DFT results

We ran rev-vdW-DF2//r2SCAN+rVV10 on the reaction O-Ta(NMe2)4* + NH3 → O-Ta(NH2)(NMe2)3* + HNMe2 (co-reactant's ligand exchange; following O-H* + Ta(NMe2)5 → O-Ta(NMe2)4* + HNMe2; the grafted Ta is bonded to one O of the surface) on α-cristobalite SiO2(101) with 4.9 single silanols per nm² (1.63 nm² cell) (remark: r2SCAN+rVV10 missed its lab check on barriers; a barrierless path may exist; a lower path may exist; the saddle may be that of another motion) and found that its ΔE‡ (from the adsorbed state) is 0.51 eV, its saddle-point energy relative to the separated reactants is 0.03 eV, its reverse barrier from an intermediate is 0.81 eV and its energetic span of the reaction path, desorption included (largest rise from any state to a later one) is 1.05 eV.